DFT results

Compound  Functional  Specific interface energy γ_i [J/m²]
Yb on Cd2SeTe(001)  r²SCAN  -3.45